{"formula": "KCaBr3", "sg": "R-3, #148", "xc": "r²SCAN", "V/N [Å3/atom]": 36.3}
{"formula": "TiTaNi2Al2Si2", "sg": "Pmm2, #25", "xc": "MACE-MPA-0 (machine-learned potential)", "V/N [Å3/atom]": 13.9}
{"formula": "PtPdNi2", "sg": "R-3m, #166", "xc": "SevenNet-0 (machine-learned potential)", "V/N [Å3/atom]": 13.4}
{"formula": "ordered Cd0.5Hg0.5S0.25Te0.75", "sg": "R3m, #160", "xc": "r²SCAN", "V/N [Å3/atom]": 32.9}
{"formula": "BaSc2As2", "sg": "I4/mmm, #139", "xc": "PET-OMat-S (machine-learned potential)", "V/N [Å3/atom]": 27.3}
{"formula": "ordered Cd0.8Zn0.2S0.8Te0.2", "sg": "R3m, #160", "xc": "Stillinger-Weber (force field)", "V/N [Å3/atom]": 25.3}
{"formula": "MoPd2", "sg": "R-3m, #166", "xc": "r²SCAN", "V/N [Å3/atom]": 15.1}
{"formula": "Ag7Au", "sg": "P-1, #2", "xc": "PBEsol", "V/N [Å3/atom]": 16.7}